ordered Sn$_{0.25}$Ge$_{0.75}$ (R3m, no. 160), +1.5% (0001) biaxial strain, out-of-plane dimension fixed | HSE06 | N(E) within ~0.2 eV of E$_F$ 0.026 states/eV per atom
AlMoNb$_2$ (P4$_2$/mmc, no. 131), constrained to the V$_2$MoAl lattice | LDA | N(E) within ~0.2 eV of E$_F$ 0.946 states/eV per atom
ZrTaGaC (P-3m1) | rev-vdW-DF2 | N(E) within ~0.2 eV of E$_F$ 0.297 states/eV per atom
Cu$_2$NbNi (P4mm, no. 99), constrained to the MoNiCu$_2$ lattice | r²SCAN+rVV10 | N(E) within ~0.2 eV of E$_F$ 0.588 states/eV per atom | mean carrier speed at the Fermi energy 4.495 10⁵ m/s
BIrMgNi$_2$ (P4/mmm, no. 123), constrained to the IrNi$_2$InB lattice | vdW-DF-C09 | N(E) within ~0.2 eV of E$_F$ 0.265 states/eV per atom | highest spin magnetic moment among all atomic sites 0.000 Bohr magnetons
ordered VGe$_{0.5}$Si$_{1.5}$ (Amm2, no. 38), constrained to the W$_2$GeSi$_3$ lattice | r2SCAN | N(E) within ~0.2 eV of E$_F$ 0.428 states/eV per atom | intraband plasma frequency ω$_p$ (isotropic average) 4.722 eV | orientationally averaged ρλ figure of merit 12.22 10⁻¹⁶ Ω m²
TaB (Cmcm) | WC | N(E) within ~0.2 eV of E$_F$ 0.214 states/eV per atom | mean carrier speed at the Fermi energy 6.505 10⁵ m/s
AuGeRh$_2$ (P4/mmm, no. 123), constrained to the Rh$_2$CuGe lattice | r²SCAN+rVV10 | N(E) within ~0.2 eV of E$_F$ 0.441 states/eV per atom | mean carrier speed at the Fermi energy 4.359 10⁵ m/s
Ga2AlAsSb2 (I-4m2) | r2SCAN | N(E) within ~0.2 eV of E$_F$ 0.348 states/eV per atom
InPdZr$_6$ (Pm$\bar{3}$, no. 200) | HSE12 | N(E) within ~0.2 eV of E$_F$ 0.727 states/eV per atom | Hill shear modulus 45.47 GPa | E$_{Hill}$ 120.1 GPa | C$_{11}$ 205.2 GPa | C$_{12}$ 64.30 GPa | C$_{44}$ 33.68 GPa
HPTi (F$\bar{4}$3m, no. 216) | TM | N(E) within ~0.2 eV of E$_F$ 0.610 states/eV per atom | mean carrier speed at the Fermi energy 2.584 10⁵ m/s
RuSnZr (P$\bar{6}$2m, no. 189) | revTPSS | N(E) within ~0.2 eV of E$_F$ 0.585 states/eV per atom
Ge$_2$HfN$_2$Zr$_3$ (P3m1, no. 156), constrained to the HfZr$_3$Sn$_2$N$_2$ lattice | r2SCAN | N(E) within ~0.2 eV of E$_F$ 0.410 states/eV per atom
CaFe2Si2N (I4/mmm) | MS2 | N(E) within ~0.2 eV of E$_F$ 0.237 states/eV per atom | spin polarisation in the vicinity of the Fermi level 10.64 % | highest spin magnetic moment among all atomic sites 1.716 Bohr magnetons
TaNbTiSi6 (P2) | PBEsol | N(E) within ~0.2 eV of E$_F$ 0.248 states/eV per atom | Hill shear modulus 144.3 GPa | E$_{Hill}$ 341.6 GPa | VRH Poisson's ratio 0.184 | polycrystalline P-wave velocity 7.637 km/s | isotropic aggregate V$_S$ 4.753 km/s
CuMg$_6$Pd$_2$ (P$\bar{3}$m1, no. 164) | optB88-vdW | N(E) within ~0.2 eV of E$_F$ 0.362 states/eV per atom
CsCl-type RhIn (Pm-3m), -1% biaxial strain in the (001) plane | HSE03 | N(E) within ~0.2 eV of E$_F$ 0.339 states/eV per atom | mean carrier speed at the Fermi energy 6.361 10⁵ m/s | ΔE vs. the undeformed cell -1.844 meV/atom | mean biaxial stress (tension positive) 1.103 GPa
ordered CaMg$_{1.5}$Zn$_{0.5}$ (R$\bar{3}$m, no. 166) | HSE06 | N(E) within ~0.2 eV of E$_F$ 0.598 states/eV per atom
cubic BaFeO$_3$, (111) biaxial strain, ε = +1.2% | LDA | N(E) within ~0.2 eV of E$_F$ 0.248 states/eV per atom | spin polarisation in the vicinity of the Fermi level -28.94 % | highest spin magnetic moment among all atomic sites 2.690 Bohr magnetons | ΔE vs. the undeformed cell 3.736 meV/atom | mean biaxial stress (tension positive) 4.617 GPa
A15 GeNb$_3$, under uniaxial strain of +1.5% in the [001] direction | OFR2 | N(E) within ~0.2 eV of E$_F$ 1.253 states/eV per atom | applied uniaxial stress (σ > 0 for tension) 1.911 GPa
GaLaPdY (Amm2, no. 38) | PBEsol | N(E) within ~0.2 eV of E$_F$ 0.811 states/eV per atom | mean carrier speed at the Fermi energy 2.789 10⁵ m/s | Hill shear modulus 21.76 GPa | E$_{Hill}$ 59.25 GPa | intraband plasma frequency ω$_p$ (isotropic average) 2.800 eV | orientationally averaged ρλ figure of merit 21.67 10⁻¹⁶ Ω m²
CGe$_7$ (Pm, no. 6) | HSE06 | N(E) within ~0.2 eV of E$_F$ 0.043 states/eV per atom | Hill shear modulus 62.91 GPa | E$_{Hill}$ 151.2 GPa | VRH Poisson's ratio 0.202 | empirically estimated Vickers hardness 9.499 GPa | polycrystalline P-wave velocity 5.558 km/s
LuSSb (I4/mmm, no. 139), constrained to the LuSbSe lattice | r2SCAN | N(E) within ~0.2 eV of E$_F$ 0.054 states/eV per atom
TiMoGe4 (Cmmm) | LDA | N(E) within ~0.2 eV of E$_F$ 0.418 states/eV per atom
CIrV$_2$ (R3m, no. 160), ε = +1% along [11$\bar{2}$0], all other strain components zero | PBEsol | N(E) within ~0.2 eV of E$_F$ 0.591 states/eV per atom | mean carrier speed at the Fermi energy 3.036 10⁵ m/s | ΔE vs. the undeformed cell 1.795 meV/atom | applied uniaxial stress (σ > 0 for tension) 4.916 GPa
Au$_2$In$_2$Y (I4/mmm, no. 139) | MS2 | N(E) within ~0.2 eV of E$_F$ 0.473 states/eV per atom
Sc$_2$Sn (P6$_3$/mmc, no. 194) | r²SCAN+rVV10 | N(E) within ~0.2 eV of E$_F$ 1.407 states/eV per atom
AgAuCa$_2$ (P4/mmm, no. 123) | r2SCAN | N(E) within ~0.2 eV of E$_F$ 0.685 states/eV per atom | mean carrier speed at the Fermi energy 6.358 10⁵ m/s | intraband plasma frequency ω$_p$ (isotropic average) 6.412 eV | unscreened plasma energy in the basal plane 6.508 eV | c-axis unscreened plasma energy 6.215 eV | orientationally averaged ρλ figure of merit 9.536 10⁻¹⁶ Ω m²
ordered LaMg$_{0.5}$Cd$_{0.5}$ (P4/mmm, no. 123) | r2SCAN | N(E) within ~0.2 eV of E$_F$ 1.091 states/eV per atom | mean carrier speed at the Fermi energy 2.856 10⁵ m/s
Au$_3$HfS$_4$ (P$\bar{4}$3m, no. 215) | r2SCAN | N(E) within ~0.2 eV of E$_F$ 0.875 states/eV per atom
Mo$_2$NiPt (Pmm2, no. 25) | LAK | N(E) within ~0.2 eV of E$_F$ 0.725 states/eV per atom | mean carrier speed at the Fermi energy 3.654 10⁵ m/s
Pt$_7$Sc (Fm$\bar{3}$m, no. 225) | SCAN | N(E) within ~0.2 eV of E$_F$ 0.934 states/eV per atom